{"compound": "Zn₄SeS₃", "space_group": "No. 215", "system": "substitutional Nb impurity at the Zn site (Nb_Zn), an ordered alloy", "method": "r²SCAN with HSE06 band edges", "upper limit of the stable charge-state range [e]": 3, "lowest charge state that is stable [e]": 0.00}
{"compound": "ligand-exchange equilibrium [WO₂(OH)₂(H₂O)₂] + C₂H₄O₂ ⇌ [WO₂(C₂H₃O₂)(OH)(H₂O)₂] + H₂O in water", "system": "ligand, in any protonation state: acetate", "method": "PBE0-D3(BJ)/SMD//B3LYP-D4 with 12 explicit outer waters", "remark": "not checked against measurements, and ωB97M-V/SMD's mean absolute error on binding constants is 2.5 log units", "log_10 K (25 °C)": 1.5}